Q: What does r2SCAN on HSE06 geometries give for technetium replacing zirconium (TcZr) in monoclinic ZrO2 (charge -1, spin 1, about C1 symmetry, nucleus: O with 3 Zr at 2.09 to 2.16 Å, 2.71 Å from the atom with the most spin)?
A: The ¹⁷O NQCC is 1.39 MHz and the local spin population from Voronoi analysis is 0.042 electrons.

Q: What does r2SCAN on HSE06 geometries give for a Tc-for-Hf substitution in m-HfO₂ (charge +1, spin 1, about C1 symmetry, nucleus: O with 1 Tc at 1.93 Å and 2 Hf at 2.14 to 2.20 Å, 1.93 Å from the atom with the most spin)?
A: The ¹⁷O NQCC is -4.02 MHz and the local spin population from Voronoi analysis is 0.085 electrons.

Q: What does r2SCAN on HSE06 geometries give for a defect pair of carbon replacing oxygen and carbon replacing oxygen (CO–CO) in ordered Hf0.5Zr0.5O2 in #7 (polar orthorhombic phase, Hf and Zr in alternate (001) planes, charge +1, spin 1/2, on the O site with 2 Hf and 2 Zr at a mean 2.19 Å and the O site with 2 Hf and 2 Zr at a mean 2.19 Å, about C1 symmetry, nucleus: O with 2 Hf at 2.11 to 2.24 Å and 2 Zr at 2.12 to 2.37 Å, 3.5 Å from the atom with the most spin) (remark: this charge is never the stable one)?
A: The ¹⁷O NQCC is -1.23 MHz and the local spin population from Voronoi analysis is 0.027 electrons.